Computed values

ordered Hf0.5Zr0.5O2 in Pc, Sr_Hf, polar orthorhombic phase, Hf and Zr in alternate (001) planes, charge -1, spin 1/2, about C1 symmetry, nucleus: Hf with 7 O at 2.03 to 2.26 Å, 2.08 Å from the atom with the most spin / PBEsol on HSE06 geometries (remark: this charge is never the stable one) / net spin on the atom (in its Voronoi cell): -0.009 electrons
amorphous Ga-Zn oxide (Ga:Zn = 1:5), O atom (bonded to 1 Ga and 3 Zn; 3.14 Å from the defect) at an O vacancy holding one H (charge -1; as H on metal; the missing O was bonded to 4 Zn; nearest metals Zn at 1.9 Å, Zn at 2.0 Å, Zn at 2.1 Å, Zn at 2.2 Å and Zn at 3.4 Å) / HSE06 on r²SCAN geometries (remark: such values missed their lab check; a learned potential made the glass; it may ionize in a larger cell; metals trap two of the electrons, and in HSE06 such forms are almost never as stable as charge +1) / quadrupole coupling C_Q of ¹⁷O: 2.48 MHz
pristine TiN(100), one impact of a neutral 5 eV Cl atom, incident along the normal, aimed at a point 0.1 Å from the highest Ti atom, on a line that passes 0.10 Å from Ti 0.2 Å below the top and 0.10 Å from N 2.2 Å below the top, slab at 0 K, at the moment of the greatest force on the projectile / r²SCAN molecular dynamics (remark: the total energy wasn't well conserved; one trajectory, not a mean) / kinetic energy of the projectile: 0.55 eV
chlorinated (-111) facet of m-HfO2 carrying 9.2 Cl per square nanometre, ligand transfer Cl* + H(Me2amd) → Me2amd* + HCl (Me2amd = N,N'-dimethylacetamidinate), which hands Me2amd to a top Hf atom (originally bonded to 4 O and 3 Cl), 1.31 nm² cell / r²SCAN+rVV10 (remark: not checked against measurements; a far lower form of the product probably exists; a surface atom is also pulled from its site; includes the strain of a crowded layer) / reaction energy (from the separated reactants to the adsorbed products, before desorption): 1.63 eV
diamond cubic Si in Fd-3m, Bi on Si's site next to Sb on Si's site, net spin 0 μB at charge +2 and 1 μB at charge +1 / HISS (remark: the pair isn't bound at some charges; such barriers missed their lab check, and real ones can be far lower) / Marcus capture barrier (electron capture at charge +2): 0.75 eV
protonolysis reaction SiH2I2(g) + H2O2(g) → SiH2IOOH(g) + HI(g) / transition-state theory with Eckart tunneling on CCSD(T)//ωB97X-D3(BJ) (remark: the same calculation in ωB97M-V missed its lab check on rates; part of the path wasn't followed, so the barrier may be higher; its basis overbinds saddles with such heavy atoms, so the barrier is probably too low) / log10 of the rate constant in cm³ molecule⁻¹ s⁻¹ (100 °C, high-pressure limit): -22.9 / log10 of the rate constant in cm³ molecule⁻¹ s⁻¹ (200 °C, high-pressure limit): -21.0 / log10 of the rate constant in cm³ molecule⁻¹ s⁻¹ (300 °C, high-pressure limit): -19.8 / log10 of the rate constant in cm³ molecule⁻¹ s⁻¹ (400 °C, high-pressure limit): -18.9
Ir(111) surface with a 1/4 ML (2×2) oxygen overlayer in fcc hollow sites, C atom (bonded to 2 H and 2 C) of intact adsorbed CpH, coverage 0.98 per nm² / r²SCAN on r²SCAN+rVV10 geometries (remark: a bond of the surface opens) / Bader charge of C (ground state): 0.01 e / Bader charge of C (with the core hole, counting its charge): -1.07 e / adsorbate's gain of Bader electrons with the core hole (which overstates the charge transfer): 0.61
SiH(SiH3)(OH)-H + HO2⁻ reaction (aqueous Si-H oxidation, cluster model of Si), 3 further explicit waters, etchant at 1 mol/L, multistep oxidation / r²SCAN-D4/SMD//B3LYP-D4 (remark: this method missed its lab check; the change with temperature is unreliable) / log10 of the Eyring rate per bond in s⁻¹ (80 °C, 1 mol/L of etchant): 8.1
α-cristobalite SiO2(101) with 4.9 single silanols per nm², loss peak (mostly the O-H stretch of OH bonded to Ru and Si) in the infrared difference spectrum (after less before, reacting groups only, field normal to the surface, 20 cm-1 line width) of the step O-Ru(C5H5)* + HCOOH → O-Ru(O2CH)* + CpH (earlier: RuCp2 binds at O-H and loses Cp as CpH), 1.6 nm² cell / r²SCAN+rVV10 (remark: such values missed their lab check in r2SCAN+rVV10; the product may have lower forms) / harmonic wavenumber: 3792 cm-1
adsorbed SiHCl3 on tetragonal MoSi2(112) (Si termination, 6.5 Br/nm² preadsorbed), 1.24 nm² cell / rev-vdW-DF2 (remark: the surface itself rearranges; the layer rearranges into a lower form than its reference) / longest Cl-Si bond length within the adsorbate: 2.05 Å / Si-H bond length within the adsorbate: 1.48 Å
Zn_Ru in RuAl(110) (Al/Ru-terminated, site depth 2.1 Å) / rev-vdW-DF2 (remark: this method missed its lab check on pure metals) / substitution energy (Zn taken from solid Zn, Ru returned to solid Ru): 0.22 eV / segregation energy (from the like site 4.2 Å deep, negative if this site is favored): -0.34 eV
amorphous In-Ga-Zn oxide (In:Ga:Zn = 2:1:3), O atom (bonded to 2 In and 1 Zn at 1.95 to 2.12 Å), defect-free, quenched sample 3 / r²SCAN with semicore states (remark: such values missed their lab check; a learned potential made the glass) / quadrupole coupling C_Q of ¹⁷O: 4.78 MHz
the reaction HCN* → CN* + H* on Al/Ir-terminated IrAl(110) precovered with 15.6 Al per nm², 1.02 nm² cell / harmonic transition-state theory on optB88-vdW//rev-vdW-DF2 (remark: the same calculation in rev-vdW-DF2 missed its lab check on clean surfaces' barriers; the surface itself rearranges) / log10 of the backward rate constant in s⁻¹ (300 °C, per site at unit coverages): 2.4
perovskite BaZrO3:Al,Nb (1 Al_Zr + 1 Nb_Zr per 8 f.u.), lowest arrangement found, stress-free, space group Pm-3m, pseudocubic axes a ≤ b ≤ c / PBEsol on r²SCAN+rVV10 geometries (remark: not checked against measurements) / mean Born effective charge of Al along a: 3.70 e / mean Born effective charge of Al along b: 3.70 e / mean Born effective charge of Al along c: 3.70 e / mean Born effective charge of Nb along a: 7.61 e / mean Born effective charge of Nb along b: 7.61 e / mean Born effective charge of Nb along c: 7.61 e
GaN (gallium nitride), V_Ga–S_N, charge +1, spin 3/2, about C3v symmetry, nucleus: N with 3 Ga at 1.93 to 1.94 Å, with the most spin, mean of 3 alike / PBEsol on HSE06 geometries (remark: the ground state is unsure) / isotropic ¹⁴N hyperfine coupling a: 8.43 MHz / axial ¹⁴N hyperfine coupling b (A∥ = a + 2b): 10.6 MHz / quadrupole coupling eQVzz/h of ¹⁴N: 2.96 MHz / net spin on the atom (in its Voronoi cell): 0.710 electrons
single WSe2 layer, etch step O3(g) → O (on 1 Se) + O2 (near the surface, with no covalent bond to it) (O3 breaking its O-O bond), 1.51 nm² cell / RPBE//r²SCAN+rVV10 (remark: not checked against measurements) / adsorption energy before reaction (negative if bound): 0.04 eV